Computed values

With GGA-PBEsol, we obtain for a Nb(Al) center in tetragonal CuAl2 (copper dialuminide) in I4/mcm (remark: not checked against measurements) a defect formation energy relative to the lowest-energy Nb site at the Cu-rich limit where a native defect becomes spontaneous of 0.00 eV, a defect formation energy relative to the lowest-energy Nb site at the Al-rich limit where a native defect becomes spontaneous of 0.00 eV and a relative formation energy of Nb (most stable site = 0) at chemical potentials midway between the two limits of 0.00 eV.

Calculations on a Nb(Al) center in cubic RuAl (ruthenium aluminide) in Pm-3m with GGA-PBEsol (remark: not checked against measurements) yield a defect formation energy relative to the lowest-energy Nb site at the Ru-rich limit where a native defect becomes spontaneous of 0.00 eV, a defect formation energy relative to the lowest-energy Nb site at the Al-rich limit where a native defect becomes spontaneous of 0.00 eV and a relative formation energy of Nb (most stable site = 0) at chemical potentials midway between the two limits of 0.00 eV.